{"formula": "orthorhombic tridymite (silica)", "sg": "C2221", "case": "(1 1 0) surface, film thickness 13.1 Å", "xc": "PET-OMat-S (machine-learned potential)", "surface energy γ [J/m²]": 1.76, "experiment": "SiO2 (phase not stated): mean surface energy = 0.307 J/m² (silica)"}
{"formula": "BaGa4Sn", "sg": "P3m1", "case": "(11-20) surface, 9.5 Å film", "xc": "LDA", "remark": "doubtful: it includes the strain energy of another functional's geometry", "surface energy γ [J/m²]": 0.68}
{"formula": "magnesium metasilicate", "sg": "C2/m", "xc": "PBE", "remark": "doubtful", "harmonic average of the effective mass of holes over crystal directions [m_0]": 8.096}
{"formula": "Ta2Nb3N5", "sg": "C2", "xc": "r²SCAN", "a-axis lattice constant [Å]": 10.56, "cell parameter along the b axis [Å]": 5.103, "cell length c [Å]": 4.124, "β (conventional cell) [°]": 102.6}
{"formula": "wolframite-type scandium tantalate", "case": "Zr incorporated on the Sc sublattice (Zr_{Sc}), site fraction 1/4", "xc": "AM05", "remark": "doubtful: it includes the strain energy of another functional's geometry", "ΔE_sub [eV]": 1.72}
{"formula": "In2GaP3", "sg": "Imm2", "case": "(010) surface, 18.2 Å film", "xc": "WC", "IP [eV]": 5.07}
{"formula": "WC-type TaC", "sg": "P-6m2", "case": "(11-20) surface, 10.6 Å film", "xc": "RPBE", "remark": "doubtful: it includes the strain energy of another functional's geometry", "surface energy γ [J/m²]": 2.45, "experiment": "TaC (phase not stated): mean surface energy = 1.29 J/m² (1373 K)"}
{"formula": "CdZnSn2O6", "sg": "R3", "case": "Sb incorporated on the Sn sublattice (Sb_{Sn}) (site 1 of 2), site fraction 1/8", "xc": "rev-vdW-DF2", "remark": "doubtful: it includes the strain energy of another functional's geometry", "ΔE_sub [eV]": 1.42}